binary-encounter-Bethe (BEB) theory on G0W0 levels//ωB97X-D3(BJ) gives gaseous TeH(NHtBu) (name: (tert-butylamido)hydridotellurium) (remark: not checked against measurements) a σ_ion (total, electron impact, 10 eV) of 0.725 Å², a σ_ion (total, electron impact, 12 eV) of 1.76 Å², a σ_ion (total, electron impact, 15 eV) of 4.15 Å², a σ_ion (total, electron impact, 20 eV) of 8.77 Å², a σ_ion (total, electron impact, 30 eV) of 15.1 Å² and a σ_ion (total, electron impact, 50 eV) of 19.6 Å².
r²SCAN molecular dynamics gives one impact of a neutral 35 eV Ar atom on clean Si(100)-p(2×2) (buckled dimers) + 13.5 F/nm² (incident along the normal, aimed at a point 0.1 Å from the highest Si atom, on a line that passes 1.30 Å from F 0.8 Å above the top and 1.50 Å from F 0.6 Å above the top, slab at 0 K, depths below the host's highest atom, negative above it) (remark: one trajectory, not a mean) a nearest-neighbor distance d_NN of the projectile at 53 fs of 2.68 Å, a nearest-neighbor distance d_NN of the projectile at 73.4 fs of 2.53 Å, a nearest-neighbor distance d_NN of the projectile at 92.7 fs of 2.84 Å and a nearest-neighbor distance d_NN of the projectile at 111.5 fs of 3.32 Å.